Computed values

DFT-r2SCAN run on chalcopyrite CuAlS2 [I-42d], Ni substituting for Al, 1 in 8 finished: substitutional energy = 2.47 eV
DFT (LDA) run on BiIn₃Te₆, neutral Te antisite on the In site (Te_In) (6-fold site) in a sheet, 40-atom simulation cell, with respect to the elemental phases (remark: doubtful: it includes the strain energy of another functional's geometry) finished: ΔE_f = 1.21 eV
DFT-r2SCAN run on PdTiZn₂ [F4̄3m] finished: computed energy gap = 0.00 eV
DFT-PBEsol run on Mg2Pd4Sn3 [C2/m] finished: formation energy per atom = -0.63 eV/atom
DFT-r2SCAN run on Ta3Si [P1], Sc substituting for Ta (4-fold site), 1 in 24 finished: a = 5.125 Å, unit-cell edge length b = 7.705 Å, cell parameter along the c axis = 7.703 Å, avg. dopant–NN distance (4 neighbors) = 2.667 Å, per-atom volume change ΔV/V_0 = 0.603 %
RS-DDH run on MgB2F8 [C2/m], neutral B vacancy, 33-atom cell finished: computed occupied-unoccupied gap = 7.568 eV, total spin magnetic moment of the cell = 1 μ_B, largest local magnetic moment (spin contribution) = 0.522 μ_B
DFT-r2SCAN run on double perovskite Bi₂MnNiO₆ [P2₁/c] finished: largest local magnetic moment (spin contribution) = 2.750 μ_B
rVV10 run on AsS₂Sb₂ [C2/m], Zn replacing Sb (Zn_Sb) (3-fold site), 1/12 substitution finished: substitutional energy = 0.62 eV
DFT-PBEsol run on alpha-magnesium silver antimonide, Cd replacing Ag (Cd_Ag) (9-fold site), 1/8 substitution finished: electronic DOS in a window of about ±0.4 eV centered on the Fermi energy = 0.212 states/eV per atom
DFT-HSE06 run on ordered MgSnP₀.₅As₁.₅ [C2] finished: computed maximum bandgap in the neighbourhood of the Fermi energy = 1.457 eV, computed occupied-unoccupied gap = 1.457 eV
DFT-r2SCAN run on Pt₂SrZr [P4/mmm], (110) slab, film 12.0 angstroms in thickness finished: electronic DOS in a window of about ±0.2 eV centered on the Fermi energy = 0.614 states/eV per atom
DFT-PBEsol run on In₈Zn, (100) thin film, ~10 Å thick ({110} of the parent cubic lattice), outermost In replaced by Mg finished: electronic DOS in a window of about ±0.2 eV centered on the Fermi energy = 0.375 states/eV per atom
DFT-HSE06 run on Pb3Zr2TiO9 [Amm2], Sb substituting for Zr, 1 in 4 finished: substitutional energy = 8.08 eV
r2SCAN+SOC run on IrNbTaTi [F4̄3m], (110) slab, film 6.7 angstroms in thickness (remark: doubtful: it includes the strain energy of another functional's geometry) finished: surface energy γ = 2.60 J/m^2
DFT-r2SCAN run on InScZr [P6₃/mmc], Sn replacing In (Sn_In), 1/12 substitution (remark: doubtful: the cells may differ in a second way, such as a distortion that only some of them made, so their differences needn't come from the stated change) finished: avg. dopant–NN distance (11 neighbors) = 3.121 Å
DFT-PBEsol run on Mg₂Pt [I4/mcm], (101) slab, film 6.3 angstroms in thickness (remark: doubtful) finished: electronic DOS in a window of about ±0.2 eV centered on the Fermi energy = 0.416 states/eV per atom
HSE12s run on Ge₃Ti₄V [I4/mcm], (101) slab, film 4.4 angstroms in thickness finished: electronic DOS in a window of about ±0.2 eV centered on the Fermi energy = 0.792 states/eV per atom
DFT-r2SCAN run on MoRhTaTi [F4̄3m], (110) slab, film 11.1 angstroms in thickness finished: work function = 4.58 eV
TM run on HfN₄NbZr₂ [P4/mmm], Na replacing Zr (Na_Zr), 1/8 substitution (remark: doubtful: it includes the strain energy of another functional's geometry) finished: substitutional energy = 2.40 eV
AM05 run on VSi2 [P3212], Pb substituting for V, 1 in 9 (remark: doubtful: it includes the strain energy of another functional's geometry) finished: substitutional energy = 7.15 eV
DFT-r2SCAN run on Al₇As₂P₅ [R3m], Ge replacing As (Ge_As) (site 1 of 2), 1/8 substitution (remark: doubtful: the moment doesn't fit the electron count, so bands are partly filled on this k-mesh) finished: total spin magnetic moment of the cell = 0.556 μ_B, largest local magnetic moment (spin contribution) = 0.129 μ_B
SCAN run on AlAs₃Ga₂ [I4̄m2], Sn replacing Ga (Sn_Ga), 1-in-10 doping, with -1.2% equibiaxial strain parallel to (001) (remark: doubtful: it includes the strain energy of another functional's geometry) finished: substitutional energy = 1.78 eV
DFT-PBEsol run on Al₂BaTe₄ [P4/nbm], (101) slab, film 10.5 angstroms in thickness (remark: doubtful: the cells may differ in a second way, such as a distortion that only some of them made, so their differences needn't come from the stated change) finished: CBM depth below vacuum = 3.68 eV
DFT-PBEsol run on In2Ga2P3Sb [P3m1], Ge substituting for P (site 1 of 3), 1 in 12 (remark: doubtful) finished: substitutional energy = 0.99 eV